Computed values

According to r²SCAN+rVV10, NH4B6PO10(OH)4·H2O in P-1, #2 has a number of 2p electrons per nitrogen atom in filled states of 4.2, a DOS-weighted average of E − E_VBM over occupied N 2p states of -5.89 eV, a number of 1s electrons per hydrogen atom in filled states of 0.4, a DOS-weighted average of E − E_VBM over occupied H 1s states of -6.05 eV, a number of 2p electrons per boron atom in filled states of 1.1 and a DOS-weighted average of E − E_VBM over occupied B 2p states of -5.07 eV.
At the r²SCAN+U level, Ba2CrAmO6 in Fm-3m, #225 shows a number of 5p electrons per barium atom in filled states of 5.9, a DOS-weighted average of E − E_VBM over occupied Ba 5p states of -11.22 eV, a number of 3d electrons per chromium atom in filled states of 4.1, a DOS-weighted average of E − E_VBM over occupied Cr 3d states of -2.17 eV, a number of 6d electrons per americium atom in filled states of 1.7 and a DOS-weighted average of E − E_VBM over occupied Am 6d states of -3.66 eV.
At the r²SCAN level, Ba2PdPt3Ga4 in P-4m2, #115 shows a number of 4s electrons per gallium atom in filled states of 1.4, an occupied Ga 4s band centre relative to EF of -6.37 eV, a number of 4p electrons per gallium atom in filled states of 2.2 and an occupied Ga 4p band centre relative to EF of -3.17 eV.
According to r²SCAN, Ba3AgBi2O9 in P-3m1, #164 has a number of 4d electrons per silver atom in filled states of 9.2, an occupied Ag 4d band centre relative to EF of -4.08 eV, a number of 5p electrons per barium atom in filled states of 5.9, an occupied Ba 5p band centre relative to EF of -11.64 eV, a number of 6s electrons per bismuth atom in filled states of 1.1 and an occupied Bi 6s band centre relative to EF of -9.17 eV.
At the r²SCAN+rVV10 level, C6H15ClN2S in P-1, #2 shows a number of 3p electrons per sulfur atom in filled states of 4.4, a DOS-weighted average of E − E_VBM over occupied S 3p states of -1.15 eV, a number of 3p electrons per chlorine atom in filled states of 5.7 and a DOS-weighted average of E − E_VBM over occupied Cl 3p states of -1.08 eV.
According to r²SCAN, La2Au3Zn4Al in P-4m2 has a number of 3d electrons per zinc atom in filled states of 10, an occupied Zn 3d band centre relative to EF of -7.48 eV, a number of 3p electrons per aluminum atom in filled states of 2.9 and an occupied Al 3p band centre relative to EF of -2.72 eV.
According to r²SCAN+U, Li4Fe3Sb(PO4)4 in P1, #1 has a number of 3p electrons per phosphorus atom in filled states of 1.1, a DOS-weighted average of E − E_VBM over occupied P 3p states of -6.96 eV, a number of 2p electrons per oxygen atom in filled states of 5.1 and a DOS-weighted average of E − E_VBM over occupied O 2p states of -4.71 eV.
At the r²SCAN level, Ni2RhZnC in P4/mmm, #123 shows a number of 3d electrons per nickel atom in filled states of 8.8, an occupied Ni 3d band centre relative to EF of -2.17 eV, a number of 4d electrons per rhodium atom in filled states of 8.2, an occupied Rh 4d band centre relative to EF of -3.33 eV, a number of 3d electrons per zinc atom in filled states of 10 and an occupied Zn 3d band centre relative to EF of -7.40 eV.
According to r²SCAN+rVV10, GeNb4Te4 in Pbam, #55 has a number of 4s electrons per germanium atom in filled states of 1.1, an occupied Ge 4s band centre relative to EF of -10.12 eV, a number of 4p electrons per germanium atom in filled states of 2.7, a number of 4d electrons per niobium atom in filled states of 4.3, an occupied Nb 4d band centre relative to EF of -2.25 eV and a number of 5s electrons per tellurium atom in filled states of 1.8.
According to r²SCAN+rVV10, Sc2CBr2 in R-3m, #166 has a number of 3d electrons per scandium atom in filled states of 1.7, a number of 2p electrons per carbon atom in filled states of 3.6, a DOS-weighted average of E − E_VBM over occupied C 2p states of -1.02 eV, a number of 4p electrons per bromine atom in filled states of 5.4 and a DOS-weighted average of E − E_VBM over occupied Br 4p states of -3.24 eV.
According to r²SCAN, SrEuH2Br2 in P4mm has a number of 5d electrons per europium atom in filled states of 1.2, a DOS-weighted average of E − E_VBM over occupied Eu 5d states of -4.54 eV, a number of 4f electrons per europium atom in filled states of 7.0, a DOS-weighted average of E − E_VBM over occupied Eu 4f states of -0.09 eV, a number of 1s electrons per hydrogen atom in filled states of 1.4 and a DOS-weighted average of E − E_VBM over occupied H 1s states of -3.91 eV.
At the r²SCAN+rVV10 level, C13H16O2 in C2, #5 shows a number of 2p electrons per carbon atom in filled states of 2.9, a DOS-weighted average of E − E_VBM over occupied C 2p states of -4.51 eV, a number of 1s electrons per hydrogen atom in filled states of 0.7, a DOS-weighted average of E − E_VBM over occupied H 1s states of -5.07 eV, a number of 2p electrons per oxygen atom in filled states of 4.7 and a DOS-weighted average of E − E_VBM over occupied O 2p states of -3.49 eV.